compound & system & method & remark & ionisation energy [eV] \\
\hline
AgP2BiS6 & sheet, on the lattice of AgP2BiSe6 & DFT-PBE & doubtful: a control may not isolate what it is meant to, or may not be quite as described & 6.58 \\
ordered W0.5Mo0.5S2 & two-dimensional (2D) nanosheet & DFT-PBE & - & 5.85 \\
ordered Sb2S1.5Se0.5Te & two-dimensional (2D) nanosheet, uniaxial strain εyy = +2.4%, y in-plane and ⊥ shortest lattice vector & PBE+D3(BJ) & doubtful & 5.11 \\
PtAsF & two-dimensional (2D) nanosheet, uniaxial strain εyy = +0.75%, y in-plane and ⊥ shortest lattice vector & DFT-PBEsol & doubtful & 6.07 \\
SnSiSSe3 & sheet & DFT-HSE06 & doubtful & 6.38 \\
HfSSe & two-dimensional (2D) nanosheet & DFT-HSE06 & - & 6.35 \\
SnPtS2Se2 & two-dimensional (2D) nanosheet & DFT-r2SCAN & - & 6.29 \\
GeSSe & two-dimensional (2D) nanosheet & DFT-r2SCAN & doubtful & 6.35 \\
GaSe & sheet & DFT-PBE & - & 5.81 \\
TlGaSSe & two-dimensional (2D) nanosheet & DFT-PBE & doubtful & 5.25 \\
InSe & two-dimensional (2D) nanosheet & DFT (LDA) & - & 6.14 \\
SbGaSe2Te & sheet, +0.5% biaxial strain in its plane & DFT-PBEsol & doubtful & 4.46 \\
ordered MoS0.5Se1.5 & two-dimensional (2D) nanosheet & HSE06@PBE & doubtful & 5.72 \\
ordered In0.75Ga0.25Te0.5Se0.5 & two-dimensional (2D) nanosheet, uniaxial strain εyy = +2%, y in-plane and ⊥ shortest lattice vector & DFT-PBEsol & doubtful & 5.61 \\
Sb2Se2Te & two-dimensional (2D) nanosheet, in-plane εxx = εyy = +2.25% & DFT-r2SCAN & doubtful & 5.72 \\
As2Se3 & two-dimensional (2D) nanosheet, uniaxial strain εyy = +1.2%, y in-plane and ⊥ shortest lattice vector & DFT-PBE & - & 5.19 \\
HfSnSeS3 & two-dimensional (2D) nanosheet, uniaxial strain εyy = -1.6%, y in-plane and ⊥ shortest lattice vector & DFT-HSE06 & - & 6.96 \\
CdSeMoO6 & two-dimensional (2D) nanosheet & DFT-PBEsol & - & 8.47 \\
SnO & sheet, +0.8% uniaxial strain in its plane, at right angles to a shortest lattice vector & DFT-PBEsol & - & 5.51 \\
HfPtSSe3 & two-dimensional (2D) nanosheet, in-plane εxx = εyy = +3% & DFT-r2SCAN & doubtful & 5.96 \\
ordered GeTe0.5Se0.5 & two-dimensional (2D) nanosheet, uniaxial strain of +2% parallel to the shortest primitive vector, no Poisson relaxation & HSE06@PBE & doubtful & 4.72 \\
SnNiBr4 & two-dimensional (2D) nanosheet & WC & - & 5.72 \\
Ge2SSe & sheet & DFT-PBEsol & - & 4.39 \\
Sb2SeTe2 & sheet & MS2 & - & 4.97 \\